Calculated properties

Task: estimate the r²SCAN+rVV10 result for orthorhombic Sr6Ge5N2 (#59).
Answer: ratio of the highest to the middle plasma frequency 4.6